r2SCAN with HSE06 band edges gives zirconium-site chromium (Cr(Zr)) in Bi2ZnZrO6 (R3, no. 146) an emission width at 300 K (electron capture at charge 0) of 0.66 eV.
r2SCAN+rVV10 with HSE06 band edges predicts that the selenium vacancy (V(Se)) in Si2SeS3 (Cm, no. 8) has an emission width at 300 K (hole capture at charge -1) of 0.48 eV.
DD-RSH-CAM gives silicon-site lanthanum (La(Si)) in 3C-SiC (F-43m, no. 216) an emission width at 300 K (hole capture at charge -1) of 0.46 eV.
r2SCAN+rVV10 with HSE06 band edges gives Al on Hf's site in HfS2 (P63/mmc) an emission width at 300 K (electron capture at charge 0) of 0.48 eV.
r2SCAN with HSE06 band edges gives nitrogen-site carbon (C(N)) in La2GaN3 (C2/c, no. 15) (reduced coordinates (0, 0.99, 0.25), position 4e) an emission width at 300 K (electron capture at charge 0) of 0.41 eV.
r2SCAN with HSE06 band edges predicts that Ga vacancy in AgZn3GaS5 (P1) (site 1a at 0.01 0.19 0.6) (remark: further charges may be stable) has an emission width at 300 K (electron capture at charge -2) of 0.31 eV.
r2SCAN with HSE06 band edges predicts that the titanium vacancy (V(Ti)) in PbTi3O7 (P21/m, no. 11) (reduced coordinates (0.25, 0.25, 0.66), position 2e) (remark: further charges may be stable) has an emission width at 300 K (electron capture at charge -2) of 0.69 eV.
r2SCAN+rVV10 with HSE06 band edges predicts that sulfur-site phosphorus (P(S)) in 1T-ZrS2 has an emission width at 300 K (electron capture at charge 0) of 0.38 eV.